Calculated properties

the fcc Ir(111) / one sheet of 2H-MoS2 / fcc Ir(111) junction (listed from the bottom up, matched at 4:3:4 surface cells, strained by up to 0.7%, each crystal's close-packed rows turned from the last one's by 30° then 30°, the two leads aligned, taking the sheet's zigzag rows) was studied in r2SCAN+rVV10 (remark: an idealized interface), where its net Bader charge per area of the lower Ir equals 0.8 e/nm², its net Bader charge per area of the 2H-MoS2 equals -1.6 e/nm² and its net Bader charge per area of the upper Ir equals 0.8 e/nm². Within r²SCAN, the fcc Ir(111) / Mo-terminated A15 Mo3Al(001) junction (stacking from bottom to top, 15:4 coincidence cell, strain ≤ 1.5%, close-packed rows rotated by 14° from one crystal to the next) (remark: an idealized interface) is found to have a net Bader charge per area of the lower Ir of -8.7 e/nm² and a net Bader charge per area of the upper Mo3Al of 8.7 e/nm². Within r²SCAN, the fcc Ir(111) / about 10 Å of melt-quenched W2N / fcc Ir(111) junction (the lowest in energy of 3 small samples, listed from the bottom up, close-packed rows parallel, the two leads aligned) (remark: a learned potential made the glass) is found to have a net Bader charge per area of the lower Ir of -5.1 e/nm², a net Bader charge per area of the W2N of 10.6 e/nm² and a net Bader charge per area of the upper Ir of -5.6 e/nm². Within r²SCAN, the fcc iridium (111) junction with a 3-atomic-plane N-terminated rock-salt TiN(111) liner (bottom layer first, near-coincidence cell with 16, 13 and 16 surface unit cells, strain no more than 0.5%, twist angles between neighbouring crystals' close-packed directions θ_1 = 14°, θ_2 = 14°, parallel lead orientations (no twin)) (remark: an idealized interface) is found to have a net Bader charge per area of the lower Ir of 4.2 e/nm², a net Bader charge per area of the TiN of -8.4 e/nm² and a net Bader charge per area of the upper Ir of 4.2 e/nm². Within r²SCAN, the fcc Ir(111) / B20 CoSi(001) junction (listed from the bottom up, matched at 15:5 surface cells, strained by up to 1%, each crystal's close-packed rows turned from the last one's by 3°) (remark: an idealized interface) is found to have a net Bader charge per area of the lower Ir of -4.6 e/nm² and a net Bader charge per area of the upper CoSi of 4.6 e/nm². the fcc Ir(111) / 1 atomic plane of hcp Ru(0001) / fcc Ir(111) junction (listed from the bottom up, strained by up to 0.4%, close-packed rows parallel, the two leads twinned) was studied in r²SCAN (remark: an idealized interface), where its net Bader charge per area of the lower Ir equals -1.7 e/nm², its net Bader charge per area of the Ru equals 3.4 e/nm² and its net Bader charge per area of the upper Ir equals -1.7 e/nm². the fcc Ir(111)/hcp Re(0001)/fcc Ir(111) junction with 4 atomic layers of Re (stack order bottom-up, strains within 1%, close-packed directions coincident, electrodes aligned) was studied in r²SCAN (remark: an idealized interface), where its net Bader charge per area of the lower Ir equals -4.0 e/nm², its net Bader charge per area of the Re equals 7.9 e/nm² and its net Bader charge per area of the upper Ir equals -4.0 e/nm². the fcc Ir(111) / C49 ZrSi2(001) junction (listed from the bottom up, matched at 17:4 surface cells, strained by up to 1.6%, each crystal's close-packed rows turned from the last one's by 11°) was studied in r²SCAN (remark: an idealized interface), where its net Bader charge per area of the lower Ir equals -8.9 e/nm² and its net Bader charge per area of the upper ZrSi2 equals 8.9 e/nm². Within r²SCAN, a melt-quenched TaN film of about 20 Å thickness between two fcc Ir(111) crystals (lowest-energy sample out of 3 small ones, listed bottom-up, close-packed directions aligned, the two leads aligned) (remark: a learned potential made the glass) is found to have a net Bader charge per area of the lower Ir of -6.0 e/nm², a net Bader charge per area of the TaN of 12.0 e/nm² and a net Bader charge per area of the upper Ir of -6.0 e/nm². Within r²SCAN, the interface between fcc Ir(111) and MnP-type NiSi(010) (stacking from bottom to top, 13:3 coincidence cell, strain ≤ 2.6%, close-packed rows rotated by 3° from one crystal to the next) (remark: an idealized interface) is found to have a net Bader charge per area of the lower Ir of -5.8 e/nm² and a net Bader charge per area of the upper NiSi of 5.8 e/nm².